Within PBE, the (11-20) surface of Pb3S2Se [P-3m1] (4.3 Å film) is found to have a mean nearest-neighbour distance of 2.746 angstrom, a film thickness measured between the outermost atomic centers of 2.075 angstrom and a shortest interatomic contact of 2.723 angstrom. A zinc dopant on a palladium site in tetragonal Co2PtPdSi2 [#115] (1 out of 4) was studied in PET-OMat-S (machine-learned potential), where its substitution energy equals 0.87 eV. The (11-20) surface of CoPdNi [P3m1] (3.9 Å film) was studied in PBEsol, where its surface energy γ equals 2.24 J/m^2. The (100) surface of α-PbO2-type GeO2 [Pbcn] (6.5 Å film) was studied in LDA, where its EA equals 6.88 eV. A gallium dopant on a silicon site (site 4 of 6) in triclinic GeSi11 [#1] (1 out of 33) was studied in PBE, where its cell parameter a equals 5.502 angstrom, its b equals 6.742 angstrom, its c lattice constant equals 7.785 angstrom, its average of the 4 shortest interatomic distances from the doping site equals 2.427 angstrom and its volumetric strain based on volume per atom equals 0.560 %. Si3C [R3m] was studied in LDA, where its electronic DOS in a window of about ±0.4 eV centered on the Fermi energy equals 0.229 states/eV per atom. Within r2SCAN, N substituting for B (site 3 of 3) in hP12-WB2 [P63/mmc] (12.5% N) is found to have a cell parameter a of 2.906 angstrom, a c lattice constant of 15.41 angstrom, an average of the 3 shortest interatomic distances from the doping site of 1.711 angstrom and a volumetric strain based on volume per atom of 2.633 %. Within PBE, orthorhombic LiZrNbCu [#25] is found to have an electronic DOS in a window of about ±0.2 eV centered on the Fermi energy of 0.821 states/eV per atom, a G_VRH of 34.86 GPa and a Hill Young's modulus E_H of 93.11 GPa. Within r2SCAN, monoclinic ordered Si0.5Ge0.5 [#8] is found to have a theoretical maximum bandgap in the neighbourhood of the Fermi energy of 0.737 eV and a theoretical E_gap (HOMO-LUMO) of 0.737 eV. Experiment gives Si0.5Ge0.5 (alloy, amorphous) an optical gap of 1.45 eV (film, hydrogenated a-Si,Ge:H, about 50 at.% Ge, glow discharge, Tauc plot). Within r²SCAN+rVV10, an antimony dopant on a platinum site (next to 2 S and 4 Se) in monoclinic PtSSe [#12] (x_Sb = 12.5%) (remark: doubtful: it relaxed to a cell whose proportions differ from the given one's by over 8%) is found to have an electronic DOS in a window of about ±0.4 eV centered on the Fermi energy of 0.178 states/eV per atom. A two-dimensional (2D) nanosheet of GeSb2STe3 was studied in PBE (remark: doubtful), where its ionization potential (IP) equals 4.87 eV. A neutral tellurium-on-platinum antisite defect in rhombohedral PtTe [#166] (28-atom cell, Pt-rich growth conditions) was studied in PBEsol (remark: doubtful), where its ΔE_f equals 1.77 eV. Within PBE, rhombohedral ordered CdS0.2Se0.8 [#160] is found to have a CBM effective mass of 0.06 mₑ. A (110) film of MgAu (about 9 Å thick, with Cd for the outermost Mg) was studied in PBE+D3, where its vacuum work function equals 4.41 eV. Within rVV10, the (111) face of fluorite-type cobalt disilicide [#225] (t_film = 9.3 Å) (remark: doubtful: it includes the strain energy of another functional's geometry) is found to have a surface energy γ of 1.58 J/m^2. Within HSE06@PBE, a neutral silicon-on-germanium antisite defect in hexagonal ordered Ge1.5Si1.5N4 [#174] (42-atom host supercell) is found to have a theoretical maximum bandgap in the neighbourhood of the Fermi energy of 4.785 eV and a theoretical E_gap (HOMO-LUMO) of 4.785 eV.